Calculated properties

Rh2SbSr2 (space group C2/c); r2SCAN+rVV10; volumetric mass density 6.99 g/cm3; energy relative to competing phases 47 meV/atom; cohesive energy (E_coh) 4.34 eV per atom; electronic DOS g(EF) 0.20 per eV per atom
La2Au5Ge3 (space group P4mm); r2SCAN; formation enthalpy -0.63 eV per atom
ZnSnF4 (space group P-1); HSE06; calculated lowest direct bandgap 4.11 eV; calculated energy gap including spin-orbit interaction 4.09 eV
AuPd2Sn2 (space group P3m1); r2SCAN; net spin moment 0.00 μ_B/atom
AuCeRh2 (space group P4/mmm); r2SCAN; surface energy of the most stable facet and termination 1.23 J/m^2; work function of the most stable termination of the lowest-energy surface 3.94 eV
CuO32Se8Te7 (space group P1); r2SCAN (remark: the magnetic order is undecided); maximum magnetic moment on an individual atom 0.69 μ_B; magnetisation μ0M 0.02 T; energetic preference for ferromagnetism over the lowest-lying alternative ordering 0.0 meV per magnetic atom
BiLaNiO (space group P4/nmm); r2SCAN; formation enthalpy -1.72 eV per atom
(10-11)-oriented Ba5Ga5Sb surface (space group P-6m2); r2SCAN; γ_surf 0.55 J/m^2
CuFNbO3 (space group P-1), double counting: following, kelvin: 600; r2SCAN+DMFT at 600 K; spectral weight on magnetic ions normalised to the total at the poorer edge of the DMFT energy gap, assigned 0 if there is no gap or a broad band sets it 41 %
BaCrO6Re (space group P312); r2SCAN; shear elastic modulus 38 GPa; Young's modulus E 102 GPa
dineodymium trisulfide (space group Pnma); r2SCAN+rVV10 (remark: 4f moments left out); net spin moment 0.00 μ_B/atom
glaserite-type K3O8V2Y; HSE06; calculated lowest direct bandgap 5.10 eV
thallium tantalum selenide (space group I-43m); r2SCAN+rVV10; cell volume per atom 30.5 Å^3/atom
In2SnBr6 (space group P21/c); HSE06; calculated band gap Eg 2.61 eV
Br2ClCr (space group C2/m); HSE06; calculated band gap Eg 3.04 eV
Nb2O7Sr3 (space group Cmcm); r2SCAN; calculated band gap Eg 0.00 eV